DFT results

Rb2InBr5 (I4mm); r2SCAN+rVV10; centre of gravity of the occupied Br 4p states with respect to the top of the valence band: -1.30 eV
Gd2Mn3Sb4S12 (P-1); r2SCAN meta-GGA; centre of gravity of the occupied Sb 5s states with respect to the top of the valence band: -8.47 eV; Sb 5p orbital occupancy per atom: 2.3; S 3p orbital occupancy per atom: 4.8; centre of gravity of the occupied S 3p states with respect to the top of the valence band: -3.12 eV